First-principles data

orthorhombic AuGe2Mn2 (Pmma) by DFT-r2SCAN => mean Bader basin volume V_Bader of Mn 11.6 Å3, mean Bader basin volume V_Bader of Au 20.2 Å3, mean Bader basin volume V_Bader of Ge 19.1 Å3
tetragonal Gd2GeO8W (I-4) by r2SCAN shifted to the HSE06 gap => RI (long-wavelength limit) 2.05, electronic dielectric constant 4.19, n at 589 nm 2.09, long-wavelength refractive-index anisotropy 0.068, birefringence (λ = 589 nm) 0.076, Abbe number 36
tetragonal AgFeGa2Rh4 (P4/mmm) by DFT-r2SCAN => D(EF) 0.34 per eV per atom
orthorhombic LiPaS3Tl (Cmcm) by DFT-r2SCAN => formation energy per atom -1.5 eV/atom
trigonal KS6TaU (P312) by r2SCAN+rVV10 => formation energy per atom -1.3 eV/atom
monoclinic Ca2CrHfO6 (P21/c) by r2SCAN+U => magnetic moment at the Cr site 1.71 μ_B
orthorhombic KPuSe3Zn (Cmcm) by r2SCAN+rVV10 => mean Bader basin volume V_Bader of K 21.7 Å3, mean Bader basin volume V_Bader of Zn 14.3 Å3, mean Bader basin volume V_Bader of Pu 21.2 Å3, mean Bader basin volume V_Bader of Se 36.4 Å3
CuIn4SbS8 (R3m) by DFT-HSE06 => theoretical minimum direct band gap 1.12 eV, theoretical Eg^SOC 0.36 eV, theoretical spin-orbit-corrected direct band-gap energy 1.12 eV
rhombohedral Ta3W (R-3m) by DFT-r2SCAN => Ta-site Vzz -7.72 ×10²¹ V/m², η of the EFG at Ta 0.10, Ta NQCC (absolute value) 592 MHz, highest Ta NQR frequency 127 MHz, W-site Vzz -5.28 ×10²¹ V/m², η of the EFG at W 0.00
orthorhombic MnSbZr (Pnma) by DFT-r2SCAN => Mn spin moment magnitude (with SOC) 3.58 μ_B
hexagonal Ge3Hf3Nb2 (P63/mcm) by DFT-r2SCAN => Drude plasma frequency 2.68 eV, rms band velocity at the Fermi level 3.05 ×10⁵ m/s, ρλ 23.1 ×10⁻¹⁶ Ω m², lowest free-carrier plasma energy 2.22 eV, ħω_p (max) 3.41 eV, figure of merit ρλ along the optimal transport axis 17.1 ×10⁻¹⁶ Ω m²
monoclinic CuLi4O6Te (C2) by DFT-r2SCAN => Te–O nearest-neighbor distance 1.90 angstrom, Cu–O nearest-neighbor distance 1.99 angstrom, Li–O nearest-neighbor distance 2.03 angstrom
monoclinic Cu2La8Rh (C2/m) by DFT-r2SCAN => Rh-site Vzz -4.22 ×10²¹ V/m², η of the EFG at Rh 0.74, Cu-site Vzz -2.27 ×10²¹ V/m², η of the EFG at Cu 0.51, Cu NQCC (absolute value) 12.1 MHz, highest Cu NQR frequency 6.29 MHz
cubic Ba2HfO6Sn (Fm-3m) by DFT-r2SCAN => Ba-site Vzz 0.00 ×10²¹ V/m², Hf-site Vzz 0.00 ×10²¹ V/m², Sn-site Vzz 0.00 ×10²¹ V/m², O-site Vzz 5.25 ×10²¹ V/m², η of the EFG at O 0.00, O NQCC (absolute value) 3.25 MHz
tetragonal MoRh6Ti (P4/mmm) by DFT-r2SCAN => interband ε2 at 3 eV 28, interband ε2 at 5 eV 6.6
BaP3 (C2/m) by r2SCAN shifted to the HSE06 gap => RI (long-wavelength limit) 3.15, electronic dielectric constant 9.93, n at 589 nm 3.60, long-wavelength refractive-index anisotropy 0.561, birefringence (λ = 589 nm) 0.494, E_onset (direct absorption, α = 1/μm) 0.98 eV